| compound | symmetry | case | method | remark | result |
|---|---|---|---|---|---|
| Ag2GeSiTe4 | Fmm2 | - | PET-OMat-S (machine-learned potential) | - | volume 32 A^3/atom |
| F₆GaK₂Li | Fm3̄m | - | HSE06 | - | computed electronic band gap 8.8 eV |
| PbPt₃SbZn | P1 | - | HSE06 | doubtful: it includes the strain energy of another functional's geometry | ΔEf -0.5 eV atom⁻¹ |
| Cu2ZnSiSe4 | Pmn21 | +2% biaxial strain in the (010) plane | SevenNet-0 (machine-learned potential) | - | volume 22 A^3/atom |